HSE gives a Si dangling bond (backed by three Si, a centre of the Pb family) near the interface of Si(110) under nitrided SiO₂ (1.0 Å deep in the Si from interface 2, EF = Ev(Si), H₂-molecule reservoir) (remark: one site in one model; not checked against measurements) a defect formation energy from the H-passivated site, charge state +1 of 1.07 eV, a defect formation energy from the H-passivated site, charge state 0 of 1.15 eV and a defect formation energy from the H-passivated site, charge state -1 of 2.07 eV. HSE predicts that a Si dangling bond (backed by three N) near the interface of SiO2 on Si3N4 (model 2) (2.3 Å into the amorphous Si3N4 from interface 1, Fermi level at the VBM of amorphous Si3N4, against H2 molecules) (remark: one site in one model; not checked against measurements) has a defect formation energy from the H-passivated site, charge state +1 of 0.39 eV, a defect formation energy from the H-passivated site, charge state 0 of 1.78 eV and a defect formation energy from the H-passivated site, charge state -1 of 4.47 eV. r²SCAN predicts that a C dangling bond (backed by three Si, a C adatom on the hollow site) near the interface of SiO2 on the polar faces of 4H-SiC (model 3) (0.4 Å into the amorphous SiO2 from interface 1, the Si face, (0001), of 4H-SiC against SiO2, Fermi level at the VBM of 4H-SiC, against H2 molecules) (remark: one site in one model; not checked against measurements) has a defect formation energy from the H-passivated site, charge state +1 of 2.54 eV, a defect formation energy from the H-passivated site, charge state 0 of 2.33 eV and a defect formation energy from the H-passivated site, charge state -1 of 4.05 eV. HISS gives a Si dangling bond bonded to two Si atoms and one Ge atom near the SiO₂/strained Si₀.₇₅Ge₀.₂₅(110) interface, Si₀.₇₅Ge₀.₂₅ at the in-plane lattice constant of Si (0.9 Å into the Si0.75Ge0.25 from interface 2, Fermi level at the VBM of Si0.75Ge0.25, against H2 molecules) (remark: one site in one model; not checked against measurements) a defect formation energy from the H-passivated site, charge state +1 of 1.10 eV, a defect formation energy from the H-passivated site, charge state 0 of 1.12 eV and a defect formation energy from the H-passivated site, charge state -1 of 2.34 eV.